Computed values

When Sn₂Zn₄S₃Se₃ (#8) is calculated with DFT-LDA (remark: doubtful: it includes the strain energy of another functional's geometry), the formation energy is -0.50 eV/atom.
We ran MACE-MPA-0 (machine-learned potential) on cubic PbCsCl₃ (#221) (biaxially strained by -3% in the (001) plane, cell otherwise fixed) (remark: without LO-TO splitting) and found that its highest Γ-point phonon frequency is 157 cm^-1.
We ran DFT (PBEsol) on Ni₇PdPtFe₃ (#47) (under +3.6% shear between [010] and [001]) and found that its magnetic moment is 1.13 μ_B/atom.
When Mo₂Ta₄ZrHfC₆ (#6) (biaxially strained by -1.5% in the (010) plane) is calculated with r2SCAN meta-GGA, the cell volume per atom is 12.2 Å^3/atom.
When CaSrSe₄ (#125) is calculated with evGW0@PBEsol, the optical absorption threshold at 10 per micron is 3.460 eV, the optical reflectance for 589 nm light is 19.48 %, the refractive index at 589 nm is 2.580, the imaginary refractive index (589 nm) is 0.000, the refractive index at 193 nm is 2.368 and the imaginary refractive index (193 nm) is 1.556.
We ran DFT (PBEsol) on GaInAsSb (#123) and found that its formation energy is 0.03 eV/atom.
When SnV₃O₈ (#3) (biaxially strained by +1.5% in the (100) plane) is calculated with r2SCAN meta-GGA, the length of lattice vector a is 4.465 Å, the lattice parameter b is 5.592 Å, the unit cell dimension c is 5.012 Å, the density ρ is 5.301 g cm⁻³, the average nearest-neighbour interatomic distance is 1.870 Å and the smallest first-neighbour distance of vanadium is 1.823 Å.
When alpha-CO (external pressure of 1 GPa) is calculated with r²SCAN+D3(BJ), the cell volume per atom is 17.2 Å^3/atom.
We ran r2SCAN meta-GGA on Ca₄Zn₂N₂BiSb (#123) and found that its cell volume per atom is 20.5 Å^3/atom.
We ran MACE-MPA-0 (machine-learned potential) on SnMgLi₂S₄ (#7) and found that its minimum optical phonon frequency ω_min at the Γ point (imaginary modes negative) is 63.13 cm^-1.
When CuLaSb (#194) is calculated with BEEF-vdW, the cell volume per atom is 25.4 Å^3/atom.
We ran PET-OMat-S (machine-learned potential) on PtIrSr₂ (#160) and found that its C11 is 105.0 GPa, its C12 is 44.96 GPa, its C13 is -0.09 GPa, its C33 is -0.44 GPa and its C44 is -0.04 GPa.